Crystal  Symmetry  Case  Method  Remark  Ionization potential (IP) [eV]  measured
ordered Ga0.5Al0.5Sb(11-20) surface  R3m  t_film = 8.8 Å  HSE06@PBE  -  4.96  -
ordered Sb2S1.5Se1.5  Pmc21  two-dimensional structure, 1-layer slab  PBE+D3(BJ)  doubtful  5.33  -
InAlTe3(0001) surface  R-3  t_film = 19.5 Å  PBE+D3(BJ)  -  5.27  -
scheelite-type PbWO4(001) surface  I41/a  t_film = 11.9 Å  GGA-PBEsol  -  7.08  -
CaV2O6(110) surface  C2/m  t_film = 3.5 Å  r²SCAN  -  7.37  -
CuGaS2(11-20) surface  P3m1  t_film = 3.7 Å  DFT-LDA  -  5.77  -
ordered Ga0.5Al0.5P(100) surface  P-4m2  t_film = 13.6 Å  HSE06@PBE  -  5.98  -
BN  -  carbon-on-nitrogen substitution in a sheet, 1/16 substitution  GGA-PBEsol  -  5.58  -
PtPdSe4(010) surface  P21/c  t_film = 8.9 Å  HSE06@PBE  -  5.27  -
2H-AlN(10-10) surface  -  t_film = 10.8 Å  HSE  -  6.50  AlN (P63mc): ionisation energy 9.5 eV (air-exposed epitaxial film, unchanged after sputter and anneal, synchrotron ARUPS)
HgS(10-10) surface  P63mc  t_film = 10.8 Å  revTPSS  -  4.98  HgS (phase not stated): ionisation energy 5.9 eV (photoelectric threshold)
arsenolamprite (As)  -  two-dimensional structure, 1-layer slab  DFT-LDA  -  4.39  -